DFT (r2SCAN) gives L12 NbRu3 (remark: not checked against measurements) a square of the Drude plasma energy, (ħω_p)² of 65.5 eV².
DFT (r2SCAN) gives TiNi2Cu in Pmmn (a < b setting) (remark: not checked against measurements) a squared Drude plasma frequency (ħω_p)² along a of 23.7 eV², a (ħω_p,b)² of 20.3 eV² and a (ħω_p,c)² of 9.65 eV².
RPBE gives Cu3Au-type HfIr3 (remark: not checked against measurements) a square of the Drude plasma energy, (ħω_p)² of 32.8 eV².
r2SCAN + SOC predicts that Ru2Al3 in I4/mmm (remark: not checked against measurements) has a squared Drude plasma frequency (ħω_p)² along a of 23.7 eV² and a (ħω_p,c)² of 8.65 eV².
DFT (r2SCAN) gives dizirconium silicide (Zr2Si) in I4/mcm (remark: not checked against measurements) a squared Drude plasma frequency (ħω_p)² along a of 7.81 eV² and a (ħω_p,c)² of 22.1 eV².
DFT (r2SCAN) gives B20 PtAl in P2_13 (remark: not checked against measurements) a square of the Drude plasma energy, (ħω_p)² of 8.10 eV².
r2SCAN + SOC gives Li2PtGa in F-43m (remark: not checked against measurements) a square of the Drude plasma energy, (ħω_p)² of 53.3 eV².
RPBE gives YRu2Si2 in I4/mmm (remark: not checked against measurements) a squared Drude plasma frequency (ħω_p)² along a of 16.2 eV² and a (ħω_p,c)² of 28.0 eV².
r2SCAN + SOC predicts that AuCu3-type MgPd3 (remark: not checked against measurements) has a square of the Drude plasma energy, (ħω_p)² of 34.1 eV².
DFT (PBEsol) predicts that D022 VNi3 (remark: not checked against measurements) has a squared Drude plasma frequency (ħω_p)² along a of 14.9 eV² and a (ħω_p,c)² of 14.9 eV².
RPBE predicts that 6R-CaSi2 in R-3m (remark: not checked against measurements) has a squared Drude plasma frequency (ħω_p)² along a of 7.65 eV² and a (ħω_p,c)² of 4.89 eV².
DFT (r2SCAN) gives Cu2HfIn in Fm-3m (remark: not checked against measurements) a square of the Drude plasma energy, (ħω_p)² of 31.2 eV².
DFT (r2SCAN) gives NiAs-type rhodium monotelluride (remark: not checked against measurements) a squared Drude plasma frequency (ħω_p)² along a of 27.0 eV² and a (ħω_p,c)² of 43.4 eV².
DFT (PBEsol) predicts that delta-Pd2Al3 in P-3m1 (remark: not checked against measurements) has a squared Drude plasma frequency (ħω_p)² along a of 38.5 eV² and a (ħω_p,c)² of 25.4 eV².
RPBE predicts that Cu2As in P4/nmm (remark: not checked against measurements) has a squared Drude plasma frequency (ħω_p)² along a of 40.0 eV² and a (ħω_p,c)² of 28.1 eV².
DFT (PBEsol) gives B2 ruthenium monosilicide (remark: not checked against measurements) a square of the Drude plasma energy, (ħω_p)² of 32.8 eV².
DFT (PBEsol) predicts that L12 ScIr3 in Pm-3m (remark: not checked against measurements) has a square of the Drude plasma energy, (ħω_p)² of 44.1 eV².
RPBE gives C40 vanadium disilicide (remark: not checked against measurements) a squared Drude plasma frequency (ħω_p)² along a of 5.65 eV² and a (ħω_p,c)² of 10.9 eV².
DFT (PBEsol) gives CuBe2 in Fd-3m (remark: not checked against measurements) a square of the Drude plasma energy, (ħω_p)² of 33.0 eV².
DFT (r2SCAN) predicts that alpha-moly disilicide (remark: not checked against measurements) has a squared Drude plasma frequency (ħω_p)² along a of 4.60 eV² and a (ħω_p,c)² of 6.84 eV².
RPBE predicts that C40 NbSi2 in P6222 (remark: not checked against measurements) has a squared Drude plasma frequency (ħω_p)² along a of 8.88 eV² and a (ħω_p,c)² of 14.8 eV².
RPBE predicts that NbAu2 in P6/mmm (remark: not checked against measurements; the lattice has imaginary phonons at 295 K in one or more functionals) has a squared Drude plasma frequency (ħω_p)² along a of 7.92 eV² and a (ħω_p,c)² of 41.2 eV².
DFT (r2SCAN) gives LiCu2Ge in Fm-3m (remark: not checked against measurements) a square of the Drude plasma energy, (ħω_p)² of 59.4 eV².
DFT (PBEsol) gives γ2′-AuCd (remark: not checked against measurements) a squared Drude plasma frequency (ħω_p)² along a of 83.0 eV², a (ħω_p,b)² of 78.4 eV² and a (ħω_p,c)² of 71.7 eV².
DFT (PBEsol) predicts that Ca2MgPt2 in Immm (remark: not checked against measurements) has a squared Drude plasma frequency (ħω_p)² along a of 27.1 eV², a (ħω_p,b)² of 28.9 eV² and a (ħω_p,c)² of 16.8 eV².
RPBE predicts that Ca2Pd3Ge in R-3m (remark: not checked against measurements) has a squared Drude plasma frequency (ħω_p)² along a of 11.1 eV² and a (ħω_p,c)² of 26.2 eV².
r2SCAN + SOC gives Heusler Rh2CuSn in Fm-3m (remark: not checked against measurements) a square of the Drude plasma energy, (ħω_p)² of 25.5 eV².
RPBE predicts that B19 MoIr in Pmma (remark: not checked against measurements) has a squared Drude plasma frequency (ħω_p)² along a of 46.4 eV², a (ħω_p,b)² of 47.8 eV² and a (ħω_p,c)² of 39.4 eV².
RPBE predicts that YPd2Si2 in I4/mmm (remark: not checked against measurements) has a squared Drude plasma frequency (ħω_p)² along a of 20.2 eV² and a (ħω_p,c)² of 44.2 eV².
DFT (PBEsol) predicts that LaPt in Cmcm (remark: not checked against measurements) has a squared Drude plasma frequency (ħω_p)² along a of 27.8 eV², a (ħω_p,b)² of 20.8 eV² and a (ħω_p,c)² of 37.6 eV².
DFT (r2SCAN) predicts that Mg2Rh in I4/mmm (remark: not checked against measurements) has a squared Drude plasma frequency (ħω_p)² along a of 25.7 eV² and a (ħω_p,c)² of 41.4 eV².
DFT (r2SCAN) gives Li in Fm-3m (remark: not checked against measurements) a square of the Drude plasma energy, (ħω_p)² of 47.5 eV².